First-principles data

r2SCAN+rVV10 predicts that the reaction Se-Se + CH3OH → Se-OCH3 + H-Se of one molecule with one Se-Se bond in a-GeSe2 (at one 2.38 Å bond picked for a low transition state, with the attacked Se bonded to 1 Ge and 1 Se, and the leaving Se to 1 Ge and 1 Se at an angle of 96° to the bond) (remark: a learned potential made the glass; a higher saddle may lie on the way; counted from a lower form of the glass) has a ZPE of the transition state minus that of the free gas and the empty glass of -0.10 eV.
r2SCAN+rVV10 predicts that the reaction Ge-Se + NH3 → Ge-NH2 + H-Se of one molecule with one Ge-Se bond in a-GeSe (one selected typical bond of 2.4 Å, first shell of 2 Se and 2 Ge around the attacked Ge and 2 Ge around the departing Se, whose bond angle is 96°) (remark: a learned potential made the glass; the highest of 2 saddles; rough, as the saddle's unstable mode wasn't resolved; the attacked bond doesn't fully break) has a ZPE of the transition state minus that of the free gas and the empty glass of -0.06 eV.